La2NP (space group R-3m, no. 166) | DFT-PBE | lattice constant a: 3.981 Å | c: 19.92 Å
NaZnAs (space group P4/nmm, no. 129), lead substituting for zinc (PbZn), site fraction 1/8 | DFT-PBEsol | lattice constant a: 4.252 Å | c: 7.064 Å | ⟨dNN⟩ (dopant site, 4-fold coordination): 2.833 Å | change in average atomic volume: 6.749 %
ordered Sn0.25Ge0.25Si0.5O2 (space group P1, no. 1) | HSEsol (remark: doubtful: it includes the strain energy of another functional's geometry) | ΔH_mix relative to SnSiO4 (C2) and GeSiO4 (C2): -6.351 meV per atom
(110) fcc Ir surface, 12.2-Å-thick slab | DFT (r2SCAN) | density of states N(E) averaged over approximately EF ± 0.2 eV: 1.238 states/eV per atom